First-principles data

Crystal	Space group	Case	Functional	Remark	Result
NiAgCu2Al6	Cm	-	vdW-DF2	-	average DOS within approximately ±0.4 eV of the Fermi level 0.259 states/eV per atom
TaPdCu4	F-43m	point defect Pt_Pd, 1 out of 4	PBEsol	-	average DOS within approximately ±0.4 eV of the Fermi level 0.456 states/eV per atom
AgTaS3	Cmcm	point defect Mg_Ag, 1 out of 6	r2SCAN-L	-	average DOS within approximately ±0.4 eV of the Fermi level 0.153 states/eV per atom
ZrPdSn	P63/mmc	neutral Pd-on-Sn antisite, 36-atom cell	HSE06	-	average DOS within approximately ±0.4 eV of the Fermi level 0.406 states/eV per atom
Co2PtTe4	Fd-3m	neutral Pt-on-Co antisite, 28-atom cell	r²SCAN	-	average DOS within approximately ±0.4 eV of the Fermi level 0.358 states/eV per atom
La4SbTe7	P-4m2	P substituting for Te (site 2 of 5), 1 in 14	WC	-	average DOS within approximately ±0.4 eV of the Fermi level 0.223 states/eV per atom
CaLa3Se4	Cmmm	point defect I_Se (next to 2 Ca and 4 La), 1 out of 16	TM	-	average DOS within approximately ±0.4 eV of the Fermi level 0.534 states/eV per atom
Ag2P2O7	C2/m	point defect V_O[0] (site 2 of 3), 33-atom host supercell	r²SCAN	-	average DOS within approximately ±0.4 eV of the Fermi level 0.290 states/eV per atom
Ru3CoNi2Al6	Amm2	neutral Co-on-Al antisite (next to 6 Al, 4 Ni and 4 Ru), 24-atom cell	HSE06	-	average DOS within approximately ±0.4 eV of the Fermi level 0.281 states/eV per atom; spin polarization near EF -7.94 %; total spin magnetic moment of the cell 4.418 Bohr magnetons; max. atomic spin moment ms 2.388 Bohr magnetons
Nb3Te4	P63/m	Pb substituting for Nb, 1 in 12	r²SCAN	-	average DOS within approximately ±0.4 eV of the Fermi level 0.427 states/eV per atom
Sr2AgAuBi2	P-4m2	-	PBEsol	-	average DOS within approximately ±0.4 eV of the Fermi level 0.127 states/eV per atom; VRH shear modulus G 21.02 GPa; Hill Young's modulus EH 55.03 GPa; alloy formation enthalpy from the F-43m parent compounds SrAuBi and SrAgBi 2.189 meV per atom; Hill-averaged Poisson ratio 0.309; longitudinal sound velocity vl (polycrystalline) 2.998 km s⁻¹
YSc5P6	C2/m	-	vdW-DF	-	average DOS within approximately ±0.4 eV of the Fermi level 0.132 states/eV per atom
TiPt9Pd2	P4/mmm	point defect Ti_Pt[0] (site 1 of 4), 24-atom host supercell	BEEF-vdW	-	average DOS within approximately ±0.4 eV of the Fermi level 1.124 states/eV per atom
NbMoN2	P-6m2	neutral Nb vacancy, 36-atom cell	HSE06	-	average DOS within approximately ±0.4 eV of the Fermi level 0.247 states/eV per atom
RuIrCu2Al8	P422	-	PBEsol	-	average DOS within approximately ±0.4 eV of the Fermi level 0.442 states/eV per atom
In5AlN5As	P1	point defect V_In[0] (site 3 of 5), 24-atom host supercell	PBEsol	doubtful: a missing or small moment may come from starting with too little spin, or none	average DOS within approximately ±0.4 eV of the Fermi level 0.327 states/eV per atom
MgSc2Hf	R-3m	point defect V_Hf[0], 36-atom host supercell	r2SCAN+rVV10	-	average DOS within approximately ±0.4 eV of the Fermi level 1.097 states/eV per atom
Ni4ZnAl3	P4/mmm	point defect Cd_Al (site 1 of 2), 1 out of 12	r²SCAN	-	average DOS within approximately ±0.4 eV of the Fermi level 0.487 states/eV per atom
TaNbWAl9	Fmm2	Si substituting for Al (next to 8 Al, 2 Nb, 1 Ta and 1 W), 1 in 27	HSE06	-	average DOS within approximately ±0.4 eV of the Fermi level 0.286 states/eV per atom
Nb3Mo3CoAl	R3	-	r2SCAN+rVV10	-	average DOS within approximately ±0.4 eV of the Fermi level 0.819 states/eV per atom; spin polarization near EF 9.95 %; max. atomic spin moment ms 1.696 Bohr magnetons
ordered NbWS3.5Te0.5	P3m1	-	rVV10	-	average DOS within approximately ±0.4 eV of the Fermi level 0.451 states/eV per atom
MnAl	Pm-3m	point defect Re_Mn, 1 out of 16	HSE12s	-	average DOS within approximately ±0.4 eV of the Fermi level 0.332 states/eV per atom; spin polarization near EF -26.95 %; total spin magnetic moment of the cell 58.84 Bohr magnetons; max. atomic spin moment ms 4.364 Bohr magnetons
VCr2AlB4	Pmmm	point defect Mn_Cr, 1 out of 8	r2SCAN+SOC	-	average DOS within approximately ±0.4 eV of the Fermi level 0.355 states/eV per atom
YSc3Cu4	P4/mmm	point defect Hf_Sc (site 1 of 3), 1 out of 12	r²SCAN	-	average DOS within approximately ±0.4 eV of the Fermi level 0.701 states/eV per atom